First-principles data

## TiV2O3 (P-3m1), (10-10) surface
DFT-r2SCAN results
E_vac − EF: 3.59 eV